Computed values

Calculations on trigonal Mg₃SSeTe (space group P3m1) with SevenNet-0 (machine-learned potential) yield a c$_{44}$ of 14.60 GPa, a Poisson's ratio from the Hill-averaged bulk and shear moduli of 0.320, a longitudinal acoustic velocity (polycrystalline average) of 4.652 km/s, a S-wave velocity of the polycrystalline material of 2.396 km/s and a Debye temperature Θ$_{D}$ from the average sound velocity of 263.4 K. Calculations on hexagonal diamond Si (space group P6$_{3}$/mmc) with PET-MAD-S 1.6 (machine-learned potential) yield a c$_{44}$ of 45.97 GPa. Calculations on Ga4Al2P3As3 (space group P3m1) (on the lattice of In4Al2P3As3) with GGA-PBE yield a c$_{44}$ of 31.00 GPa, a Poisson's ratio from the Hill-averaged bulk and shear moduli of 0.083, a longitudinal acoustic velocity (polycrystalline average) of 4.717 km/s, a S-wave velocity of the polycrystalline material of 3.182 km/s and a Debye temperature Θ$_{D}$ from the average sound velocity of 349.4 K. In experiments on AlAs (F-43m), the longitudinal speed of sound is 5.7 km/s (approximate, derived from GaAs/AlAs superlattice line frequencies with elastic model, along growth axis, Raman folded acoustic phonons). In experiments on AlAs (cubic, F-43m), the Debye temperature is 417 K (300 K). In experiments on AlAs (zincblende, F-43m), the Poisson's ratio is 0.26 and the Vickers hardness is 5 GPa. With PET-OMat-S (machine-learned potential), we obtain for WZ AlAs a c$_{44}$ of 34.45 GPa, a Poisson's ratio from the Hill-averaged bulk and shear moduli of 0.249, a hardness (Vickers, empirical estimate) of 6.098 GPa, a longitudinal acoustic velocity (polycrystalline average) of 5.800 km/s, a S-wave velocity of the polycrystalline material of 3.353 km/s and a Debye temperature Θ$_{D}$ from the average sound velocity of 386.6 K. With SevenNet-l3i5 (machine-learned potential), we obtain for LaCo2C2 (space group I4/mmm) a c$_{44}$ of 15.55 GPa and a Poisson's ratio from the Hill-averaged bulk and shear moduli of 0.344. Calculations on In$_{6}$As$_{5}$Sb (space group P3m1) with PET-OMat-S (machine-learned potential) yield a c$_{44}$ of 21.06 GPa, a Poisson's ratio from the Hill-averaged bulk and shear moduli of 0.282, a hardness (Vickers, empirical estimate) of 3.535 GPa, a longitudinal acoustic velocity (polycrystalline average) of 3.807 km/s, a S-wave velocity of the polycrystalline material of 2.096 km/s and a Debye temperature Θ$_{D}$ from the average sound velocity of 221.9 K. Calculations on GeBiSb$_{3}$Te$_{7}$ (space group P3m1) with LDA yield a c$_{44}$ of 40.12 GPa and a Poisson's ratio from the Hill-averaged bulk and shear moduli of 0.227. Experiment gives K (Im-3m) a C44 of 1.9 GPa (300 K) and a Poisson's ratio of 0.35 (bcc). With GGA-PBEsol, we obtain for K (space group Im-3m) a c$_{44}$ of 2.90 GPa and a Poisson's ratio from the Hill-averaged bulk and shear moduli of 0.342.